First-principles data

Within r2SCAN molecular dynamics, the recoil ejection of AlF from the surface of clean Al(110) surface after addition of 8.9 F/nm² (single trajectory, E_recoil = 6.032 eV, whole-group kick of AlF (shared ligands counted) outward along the surface normal, 7 Al-Al + 1 F-Al anchoring bonds, Al depth 4.31 Å below the highest atom, 0.90 nm² cell at 0 K) is found to have a normal kinetic energy of AlF at 592.42 fs of 0.61 eV and a normal kinetic energy of AlF at 621.84 fs of 0.61 eV.